reaction NbH2(Cp)* → NbH(Cp)* + H* on Si-terminated NbSi2(10-12) / optB88-vdW//rev-vdW-DF2 (remark: the same calculation in rev-vdW-DF2 missed its lab check; the surface itself rearranges) / E_TS − E_IS, with the adsorbed reactant as initial state 0.28 eV
splitting of SiH3SiH* into SiH3* and SiH* on the Mo3Si(110) surface with silicon as the outermost layer / optB88-vdW//rev-vdW-DF2 (remark: the same calculation in rev-vdW-DF2 missed its lab check; an adsorbate has partly split) / E_TS − E_IS, with the adsorbed reactant as initial state 0.38 eV
the reaction Ir(EtCp)(CO)* → Ir(EtCp)* + CO* on Ir(111) / rev-vdW-DF2 (remark: this method missed its lab check) / E_TS − E_IS, with the adsorbed reactant as initial state 0.07 eV
CH3N(ads) → CH3(ads) + N(ads) on the Cu(111) surface / optB88-vdW//rev-vdW-DF2 (remark: the same calculation in rev-vdW-DF2 missed its lab check) / E_TS − E_IS, with the adsorbed reactant as initial state 2.13 eV
reaction Ti(CH3)CpCl2* → TiCpCl2* + CH3* on Al-terminated γ-TiAl(110) / rev-vdW-DF2 (remark: this method missed its lab check; the barrier may be far too high, as the path may not begin at the reactant's lowest pose; DFT didn't follow the whole path) / E_TS − E_IS, with the adsorbed reactant as initial state 0.58 eV
splitting of surface-bound SiH2 into surface-bound SiH and H on the Co/Si-terminated (100) face of CoSi already carrying 12.8 adsorbed silicon atoms per square nanometer, 1.17 nm² cell / rev-vdW-DF2 (remark: this method missed its lab check on clean surfaces' barriers; the surface itself rearranges) / E_TS − E_IS, with the adsorbed reactant as initial state 0.87 eV / transition-state destabilisation relative to the clean surface, both energies referenced to the gas (positive = less stable) 1.30 eV
the reaction Ti(NH3)F* → Ti(NH2)(HF)* on N/Ti-terminated TiN(100) / optB88-vdW//rev-vdW-DF2 (remark: the same calculation in rev-vdW-DF2 missed its lab check; only an estimate, as no saddle converged; a reactant or product has no intact minimum) / E_TS − E_IS, with the adsorbed reactant as initial state 1.79 eV
the reaction MoHCp2* → MoCp2* + H* on Si-terminated tetragonal MoSi2(112) / r²SCAN+rVV10//rev-vdW-DF2 (remark: the same calculation in rev-vdW-DF2 missed its lab check) / E_TS − E_IS, with the adsorbed reactant as initial state 0.35 eV
reaction MoCp(CO)(NO)* → MoCp(CO)* + NO* on Mo(110) / r²SCAN+rVV10//rev-vdW-DF2 (remark: the same calculation in rev-vdW-DF2 missed its lab check; an earlier saddle may be higher) / E_TS − E_IS, with the adsorbed reactant as initial state 0.97 eV
reaction Al(C2H5)* → Al* + C2H5* on Al-terminated RuAl(100) / rev-vdW-DF2 (remark: this method missed its lab check) / E_TS − E_IS, with the adsorbed reactant as initial state 0.14 eV
reaction CO* → C* + O* on Si-terminated IrSi(011) (axes b < a < c) / optB88-vdW//rev-vdW-DF2 (remark: the same calculation in rev-vdW-DF2 missed its lab check) / E_TS − E_IS, with the adsorbed reactant as initial state 2.35 eV / energy of the activated complex relative to the reactant in the gas phase 0.91 eV
CH3CH* dissociation to CH3* + CH* on Si-terminated TiSi2 (C54) (111) / r²SCAN+rVV10//rev-vdW-DF2 (remark: the same calculation in rev-vdW-DF2 missed its lab check) / E_TS − E_IS, with the adsorbed reactant as initial state 1.84 eV